Simulation summary

At the r²SCAN+D3(BJ) level, Hf₃S₃Se₂Te in #156 shows a DOS near EF (about ±0.2 eV) of 0.158 states/eV per atom.

According to SevenNet-0 (machine-learned potential), MgLa₂SiS₆ in #148 (remark: without LO-TO splitting) has an ω_max(Γ) of 379 cm^-1.

According to SevenNet-l3i5 (machine-learned potential), Co2Zn2Ni3 in R3m has a lowest zone-center optical phonon frequency (negative if imaginary) of 41.49 cm^-1.

According to DFT (PBEsol), CaTiN₂O₈ in #147 has a theoretical bandgap energy of 2.18 eV.

According to EAM (force field), Fe2Pt3Ni3 in Cm has a bulk modulus of 175 GPa.

According to WC, rubidium potassium mercury antimonide (RbKHgSb) in #164 (remark: doubtful: it includes the strain energy of another functional's geometry) has an E_f of -0.32 eV per atom.

At the r²SCAN+D3(BJ) level, C₁₈H₁₈Br₂N₂O₂ in #2 (at a pressure of 2 GPa) shows a harmonic average of the effective mass of holes over crystal directions of 1.965 m_0.

According to DFT-LDA, Li₃AsO₄ in #218 ((001) in-plane biaxial strain of +3%) has a volume of 10.4 Å3/atom.